Crystal	Symmetry	Case	measured	Theory	Remark	Surface energy [J/m2]
SnSi3C2Ge2	Fmm2	(110) surface, 9.8 Å film	-	DFT (PBEsol)	-	0.9
Ga	Cmcm, #63	(110)-oriented surface, thickness t = 7.9 Å	Ga (Cmce): mean surface energy = 0.77 J/m² (293 K)	MACE-MPA-0 (machine-learned potential)	-	0.4
Al2Fe3	Fdd2, #43	(100)-oriented surface, thickness t = 6.4 Å	-	MEAM (force field)	doubtful: the cells may differ in a second way, such as a distortion that only some of them made, so their differences needn't come from the stated change	1.6
Al2InTi3	P4/mmm, #123	(101)-oriented surface, thickness t = 8.4 Å	-	r2SCAN meta-GGA	-	1.8
Al3RhMg2	P6_3/mmc, #194	(10-10)-oriented surface, thickness t = 13.6 Å	-	r2SCAN meta-GGA	-	1.0
Au5CuSn6	P-31m	(10-10) surface, 6.4 Å film	-	DFT-LDA	-	1.1
Mo5W7	C2/m, #12	(100)-oriented surface, thickness t = 20.0 Å	-	DFT (PBEsol)	-	3.4
PtTi	Pnma, #62	(001)-oriented surface, thickness t = 5.4 Å	-	DFT (PBEsol)	-	2.1
TiNb2C2	C2/c	(110) surface, 17.8 Å film	-	DFT (PBEsol)	-	3.4
RbCl2F	Cm	(010) surface, 9.2 Å film	-	GAM	doubtful: it includes the strain energy of another functional's geometry	0.1
CuNiLaCa	Amm2, #38	(110)-oriented surface, thickness t = 5.7 Å	-	optPBE-vdW	doubtful: it includes the strain energy of another functional's geometry	0.7
Sn2In3Ni5	Cmcm, #63	(010)-oriented surface, thickness t = 12.7 Å	-	r²SCAN+rVV10	doubtful: it includes the strain energy of another functional's geometry	1.5
ZrSSe	Pnma, #62	(010)-oriented surface, thickness t = 3.8 Å	-	DFT (PBEsol)	-	0.6
Al5Co4Mn	P4/mmm, #123	(110)-oriented surface, thickness t = 8.0 Å	-	r2SCAN meta-GGA	doubtful	2.2
RhTa4	I4/m, #87	(110)-oriented surface, thickness t = 15.1 Å	-	r2SCAN meta-GGA	-	3.5
Zn3Be2Se5	R3m, #160	(11-20)-oriented surface, thickness t = 7.7 Å	-	MACE-MPA-0 (machine-learned potential)	-	0.3